| formula | space group | functional | E_f [eV/atom] |
|---|---|---|---|
| NaBa2MoO6 | R3m | r²SCAN+U | -2.44 |